Calculated properties

Task: estimate the DFT-r2SCAN result for a neutral bismuth vacancy (V_Bi) in LaBiO3 (P21/c) (40-atom cell, from the pure elements).
Answer: formation energy 3.05 eV

Q: What does DFT-PBEsol give for Ga3Al2As3Sb2(010) (Cm) (4.1 Å film)?
A: The electron affinity is 3.75 eV.

Q: What does EAM (force field) give for Ti2Pd3Ag (P4/mmm) (remark: without LO-TO splitting)?
A: The highest zone-center phonon is 251 cm⁻¹.

Task: estimate the SevenNet-0 (machine-learned potential) result for Nb2V4MoMn (Cmmm).
Answer: shear modulus (Hill average) 26.07 GPa, Young's modulus (Hill average) 74.93 GPa, highest zone-centre vibration of the computed cell 242.3 cm⁻¹, energy of mixing from Nb6MoMn and V6MoMn in the Cmmm structure 4.294 meV/atom, Poisson's ratio (Hill average) 0.437 and longitudinal speed of sound in a polycrystal 5.485 km/s

Task: estimate the DFT-r2SCAN result for the (100) surface of SrAg2Te2 (I4/mmm) (4.2 Å film).
Answer: mean distance to the nearest neighbour 2.783 Å, distance between the film's outermost nuclei 3.908 Å and shortest distance between two atoms 2.652 Å

Q: What does MS-PBEl give for Ag2CdSiTe4(100) (I-42m) (12.5 Å film) (remark: doubtful: it includes the strain energy of another functional's geometry)?
A: The surface energy is 0.34 J/m².

Task: estimate the DFT-r2SCAN result for a neutral scandium vacancy (V_Sc) in ScHf2Ga9 (P4/mmm) (48-atom cell, from the pure elements).
Answer: formation energy 2.18 eV

Task: estimate the optPBE-vdW result for Co3PtPd(11-20) (R3m) (6.6 Å film).
Answer: magnetic moment 1.23 μB per atom

Q: What does PET-OMat-S (machine-learned potential) give for Ca2Pd6Sb3 (P-62m)?
A: The lowest optical phonon at the zone centre (negative if imaginary) is 52.63 cm⁻¹.

Q: What does r2SCAN+rVV10 give for Fe2CoGe (F-43m)?
A: The density of states within about 0.2 eV of the Fermi level is 0.646 states/eV per atom, the mean Fermi velocity is 3.709 10⁵ m/s, the spin polarisation near the Fermi level is -36.42 % and the largest spin moment on one atom is 2.845 μB.

Q: What does TM give for Mg4La4BiSb3O2 (Amm2)?
A: The density of states within about 0.4 eV of the Fermi level is 0.455 states/eV per atom.

Q: What does r2SCAN+rVV10 give for CoCu5Al(11-20) (R3m) (3.8 Å film)?
A: The magnetic moment is 0.28 μB per atom.

Q: What does TASK give for CsNaPo(100) (P4/nmm) (13.4 Å film)?
A: The computed smallest direct gap is 3.359 eV.

Task: estimate the r2SCAN+D3(BJ) result for P substituting for S (site 3 of 5) in Sn4S5SeTe2 (Pm) (1 in 10).
Answer: lattice constant a 6.511 Å, lattice constant b 3.762 Å, lattice constant c 12.57 Å, mean distance from the doped site to its 3 nearest neighbours 2.564 Å and change in volume per atom 0.016 %

Task: estimate the DFT-PBEsol result for Ru2PtGa3 (Cmmm).
Answer: density of states within about 0.2 eV of the Fermi level 0.238 states/eV per atom

Task: estimate the DFT-HSE06 result for BeV2O6 (C2).
Answer: formation energy -2.44 eV per atom